First-principles data

Calculations on rock-salt CaO (Fm-3m) with PBE0 yield a TO phonon at Γ of 279 cm⁻¹. Measurements on CaO (Fm-3m) find a zone-centre TO phonon of 8.8 THz (rock salt, 293 K, inelastic neutron scattering).
With RPBE, we obtain for PrNi5 (P6/mmm, hexagonal) (remark: 4f moments left out) a spin moment of Ni of 0.41 μB.